Crystal, System, Functional, Remark, Shortest Ga_ads–Ta_surf bond distance [Å], Shortest C_ads–Ta_surf bond distance [Å], Shortest H_ads–Ta_surf bond distance [Å], Largest change in gallium-carbon bond length on adsorption [Å], Largest change in carbon-hydrogen bond length on adsorption [Å]
GaMe3 adsorbed on bare Ta(110), "coverage 0.81 per nm², intact", r2SCAN+rVV10, "at best metastable, as a reacted form is lower in r2SCAN+rVV10", 2.75, 2.35, 2.11, 0.203, 0.049